First-principles data

Within HSE06 ΔSCF, an O atom (bonded to 2 Si at 1.59 to 1.65 Å with an angle of 163°; 1.6 Å from the defect's centre; 0.3 Å into the amorphous SiO2 from the interface) at a Si dangling bond (backed by two Si and one O) (charge +1; 1.0 Å into the Si from the interface) in a stack of SiO2/Si(001) (biaxial strain: 1.5%, compressive) (remark: atoms' shifts narrowly missed their lab check; one small model of the interface) is found to have an O 1s binding energy shift relative to the average inside the defect-free amorphous SiO2 of -0.09 eV. An O atom (bonded to 4 Al at 1.81 to 1.99 Å; 3.9 Å from the defect's centre; 3.2 Å into the amorphous Al2O3 from the interface) at an O vacancy (charge +2; 5.8 Å into the amorphous Al2O3 from the interface) in a stack of Al2O3-covered, cation-terminated In0.5Ga0.5As(001) was studied in PBEsol ΔSCF on HSE06 geometries (remark: atoms' shifts narrowly missed their lab check; one small model of the interface; the alloy is an ordered stand-in; atoms move off their sites), where its O 1s core-level shift relative to the same atom in the defect-free structure equals 1.34 eV, its O 1s chemical shift due to initial-state effects, relative to the same atom in the defect-free system equals 1.37 eV and its final-state contribution to the O 1s core-level shift relative to the same atom without the defect equals -0.03 eV. An O atom (of a hydroxyl; neighbours Zn at 2.00 Å (which has 4 O), In at 2.17 Å (3 O); H at 0.976 Å; 0.98 Å from the defect) at interstitial H (charge -1; as a hydroxyl; nearest metals In at 2.6 Å, Zn at 2.6 Å, Ga at 2.7 Å, Ga at 2.8 Å and In at 3.0 Å) in amorphous InGaZnO4 was studied in r²SCAN ΔSCF (remark: a learned potential made the glass; metals trap two of the electrons, and in HSE06 such forms are almost never as stable as charge +1; includes a lasting rearrangement of the glass; without the cell's charged background, about 0.2 eV higher per unit of positive charge), where its O 1s XPS binding energy shift vs. the mean over O atoms in the defect-free film equals 0.29 eV. Within r²SCAN ΔSCF on HSE06 geometries, an O atom (bonded to 2 Si at 1.62 to 1.63 Å with an angle of 125°; 2.5 Å into the amorphous SiO2 from the SiO2/HfO2 interface nearest the channel's upper face) in a stack of aluminum-doped HfO2/SiO2 on (001) silicon (remark: atoms' shifts narrowly missed their lab check; one small model of the interface) is found to have a ΔBE(O 1s) vs. the interior mean of the a-SiO2 on the channel's top surface of 0.29 eV.